Ca–a-Al2O3 interface
functional: r2SCAN meta-GGA
remark: a learned potential made the glass; this method failed a lab check: effective work function on HfO₂
effective gate work function φm,eff: 3.26 eV

Sb3Al–a-Al2O3 interface
functional: r2SCAN meta-GGA
remark: a learned potential made the glass; this method failed a lab check: effective work function on HfO₂
effective gate work function φm,eff: 4.30 eV

Ta3Bi–a-HfO2 interface
functional: r2SCAN meta-GGA
remark: a learned potential made the glass; this method failed a lab check: effective work function on HfO₂
effective gate work function φm,eff: 3.76 eV

Mg3Sr on amorphous SiO2
functional: r2SCAN meta-GGA
remark: a learned potential made the glass
effective gate work function φm,eff: 2.88 eV
vacuum WF of the gate electrode with the dielectric removed: 2.55 eV

BiSr–a-HfO2 interface
functional: r2SCAN meta-GGA
remark: a learned potential made the glass; this method failed a lab check: effective work function on HfO₂
effective gate work function φm,eff: 3.57 eV

Ti3Co–a-HfO2 interface
functional: r2SCAN meta-GGA
remark: a learned potential made the glass; this method failed a lab check: effective work function on HfO₂
effective gate work function φm,eff: 3.54 eV

Ru3La–a-HfO2 interface
functional: r2SCAN meta-GGA
remark: a learned potential made the glass; this method failed a lab check: effective work function on HfO₂
effective gate work function φm,eff: 3.50 eV

Ni3Sr–a-HfO2 interface
functional: r2SCAN meta-GGA
remark: a learned potential made the glass; this method failed a lab check: effective work function on HfO₂
effective gate work function φm,eff: 3.37 eV

Cd–a-Al2O3 interface
functional: r2SCAN meta-GGA
remark: a learned potential made the glass; this method failed a lab check: effective work function on HfO₂
effective gate work function φm,eff: 3.79 eV

Pd3Be–a-SiO2 interface
functional: r2SCAN meta-GGA
remark: a learned potential made the glass
effective gate work function φm,eff: 4.59 eV
vacuum WF of the gate electrode with the dielectric removed: 4.69 eV
unrelaxed Wad: 0.399 J/m²

Hf3Al–a-HfSiO4 interface
functional: r2SCAN meta-GGA
remark: a learned potential made the glass; this method failed a lab check: effective work function on HfO₂
effective gate work function φm,eff: 3.94 eV

InTi on amorphous SiO2
functional: r2SCAN meta-GGA
remark: a learned potential made the glass
effective gate work function φm,eff: 4.15 eV
vacuum WF of the gate electrode with the dielectric removed: 4.18 eV
unrelaxed Wad: 0.295 J/m²